Computed values

| compound | symmetry | system | theory | out-of-plane strain normal to (0001) [%] |
|---|---|---|---|---|
| β-gallium selenide | - | ε_biax = +2.4% in the (0001) plane | PBE+D3(BJ) | -1.347 |
| ordered Hf₀.₂Zr₀.₄Ti₀.₄N | R3m | ε_biax = +1.6% in the (0001) plane | PBEsol | -1.280 |
| HfTi2V2N5 | R3m | +0.8% biaxial strain in the (0001) plane | PBE | -0.748 |
| Hf₃S₄Se₂ | P3̄m1 | ε_biax = +1.5% in the (0001) plane | PBE+D3(BJ) | -0.615 |